Simulation summary

r²SCAN predicts that an atomically thin sheet of ZrPtS₂Te₂ (remark: doubtful) has a WF of 4.47 eV.

revPBE predicts that an atomically thin sheet of YCI has a WF of 4.26 eV.

r²SCAN predicts that an atomically thin sheet of MoReSe₄ has a WF of 4.36 eV.

LDA predicts that an atomically thin sheet of HfTaSn₂S₈ (in-plane strain: +1.5%, biaxial) has a WF of 6.07 eV.

LDA predicts that an atomically thin sheet of WReS₃Se (remark: doubtful) has a WF of 4.68 eV.

PBEsol predicts that an atomically thin sheet of C (in-plane uniaxial ε = +1%, ⊥ shortest lattice translation) (remark: doubtful) has a WF of 4.34 eV.

PBEsol gives an atomically thin sheet of AgF a WF of 7.38 eV.

PBEsol predicts that an atomically thin sheet of SnSiSSe₃ (constrained to the SnGeSSe₃ lattice) (remark: doubtful) has a WF of 5.70 eV.

LDA predicts that an atomically thin sheet of TaSnS₄ (in-plane strain: +2.4%, biaxial) has a WF of 5.82 eV.

PBE gives an atomically thin sheet of VO₂ (constrained to the WO₂ lattice) a WF of 7.60 eV.

LAK gives a sheet of HfMoTe4 a WF of 5.27 eV.

r²SCAN predicts that a sheet of WZrS4 has a WF of 6.22 eV.